Calculated properties

An O atom (bonded to 1 In, 1 Ga and 1 Zn; 3.75 Å from the defect) at interstitial H (charge +1; as a hydroxyl; nearest metals Ga at 2.3 Å, Zn at 2.6 Å, Zn at 2.9 Å, Zn at 3.6 Å and Zn at 3.6 Å) in amorphous InGaZnO4 with a low mass density of 5.53 g cm⁻³ was studied in HSE06 on r²SCAN geometries (remark: such values missed their lab check; a learned potential made the glass; includes a lasting rearrangement of the glass), where its quadrupole coupling C_Q of ¹⁷O equals 5.00 MHz.
the gas-phase reaction GaMe2(NiPr2) → GaMe2(NHiPr) + propene was studied in ωB97M(2)//PBE0-D3(BJ) (remark: not checked against measurements), where its reaction enthalpy at 298 K equals 64.2 kJ/mol.
In-Y co-doped wurtzite AlN with 12.5% In and 12.5% Y on the cation sites (fully relaxed, single Al36In6Y6N48 SQS) was studied in r²SCAN+rVV10, where its mean Born effective charge of N (perpendicular to c) equals -2.67 e and its mean Born effective charge of N (along c) equals -2.82 e.
Within HSE06 + Boltzmann transport with a constant mean free path, CaNiGa2 (No. 63) (r²SCAN geometry, a < c < b setting) (remark: the same calculation in r2SCAN missed its lab check) is found to have an apparent carrier density from the size of the mean Hall coefficient at 295 K of 13.0 ×10²² cm⁻³ and a Hall mobility at 295 K per nm of mean free path of 0.377 cm²/(V s).
The reaction GeH4(g) → GeH3* + H* (dissociative adsorption) at the two atoms of one dimer (bare Ge and bare Ge) on clean Ge(001)-(2×1) (2.56 nm² supercell) was studied in r²SCAN+rVV10, where its zero-point correction to the activation barrier (from the adsorbed state) equals -0.05 eV, its zero-point correction to the transition-state energy (relative to the separated reactants) equals -0.03 eV, its zero-point correction to the adsorption energy before reaction equals 0.02 eV and its zero-point correction to the reaction energy (from the separated reactants to the product) equals 0.03 eV.
Within r²SCAN+rVV10, perovskite CaTiO3 with 1 Y for Ti and 1 Ta for Ti in 8 formula units (lowest arrangement found, stress-free, space group P1) (remark: not checked against measurements) is found to have a share of O in the valence band edge of 0.89, a share of Y in the valence band edge of 0.06, a share of Ti in the conduction band edge of 0.84 and a share of Ta in the conduction band edge of 0.10.
Within rev-vdW-DF2, W(C2H5)F4 on W(110) (remark: some starts fell apart, so it may be short-lived) is found to have a C-C bond length within the adsorbate of 1.53 Å and a longest W-F bond length within the adsorbate of 2.15 Å.
Within LDA, wz-Al0.67Sc0.33N alloyed with P at an anion fraction of 8.33% (fully relaxed, single Al32Sc16P4N44 SQS, single domain) (remark: not checked against measurements) is found to have an elastic constant C11 of 287 GPa, an elastic constant C12 of 151 GPa, an elastic constant C13 of 120 GPa, an elastic constant C33 of 225 GPa and an elastic constant C44 of 86 GPa.